compound; symmetry; case; functional; remark; result; lab value
Ta2WGe2; P4/mbm; -; LDA; -; DOS within ~0.2 eV of EF 0.538 states/eV per atom; -
Hf4NbGa3; I4/mmm; using the Ti4NbGa3 cell parameters; PBEsol; -; DOS within ~0.2 eV of EF 0.286 states/eV per atom; -
L10 FeNi; P4/mmm; +1.2% uniaxial strain along [001]; r2SCAN; -; "DOS within ~0.2 eV of EF 0.565 states/eV per atom; average Fermi velocity 5.318 10⁵ m/s; spin polarization ratio near the Fermi energy -50.76 %; max. atomic spin moment ms 2.841 μB"; unstrained Fe0.5Ni0.5 (alloy, Fm-3m): ordered moment = 2.6 μB (for Fe, neutron diffraction and magnetometry)
ScTiFe2; P4/mmm; -; r2SCAN; doubtful; "DOS within ~0.2 eV of EF 1.042 states/eV per atom; average Fermi velocity 3.103 10⁵ m/s; spin polarization ratio near the Fermi energy -46.84 %; max. atomic spin moment ms 2.314 μB"; -
Sr6Pt2Au; P-31m; -2.4% (0001) biaxial strain; PBEsol; doubtful: the k-mesh, or the interpolation on it, may be too coarse; DOS within ~0.2 eV of EF 0.486 states/eV per atom; -
NdBi2O4Cl; P4/mmm; -; PBEsol; doubtful: the average over energy may be far from the value at the Fermi level itself, and can even change the other way; DOS within ~0.2 eV of EF 0.863 states/eV per atom; -
Ti4GaC2Se; P-6m2; -; AM05; -; DOS within ~0.2 eV of EF 0.273 states/eV per atom; -
CoPt3; Pm-3m; -; r2SCAN; doubtful: the run may have ended in a false, metastable or unconverged electronic or spin state; "DOS within ~0.2 eV of EF 1.350 states/eV per atom; average Fermi velocity 3.214 10⁵ m/s; spin polarization ratio near the Fermi energy -54.50 %; max. atomic spin moment ms 2.252 μB"; ordered moment = 1.64 μB (L1_2 ordered, for Co, bulk, chemically ordered, polarized neutron scattering)
Mn2CoPt2Pd3; Amm2; P = 20 GPa; MS-B86bl; -; "DOS within ~0.2 eV of EF 0.630 states/eV per atom; spin polarization ratio near the Fermi energy 15.02 %; max. atomic spin moment ms 3.725 μB"; -
LaFeGa5; P4/mmm; -; LAK; "not the ground state; doubtful"; DOS within ~0.2 eV of EF 0.466 states/eV per atom; -
Sc2CoRh3Sn2; Fmmm; -; PBEsol; -; DOS within ~0.2 eV of EF 0.623 states/eV per atom; -
ZrNb2Ti3Ge2Si; Amm2; +2.4% biaxial strain in the (010) plane; HSE06; -; DOS within ~0.2 eV of EF 0.215 states/eV per atom; -